Calculated properties

[PET-OMat-S+D3(BJ) (machine-learned potential)] monoclinic MgHgZn2Te2Se2 (space group C2, monoclinic): compression modulus = 48 GPa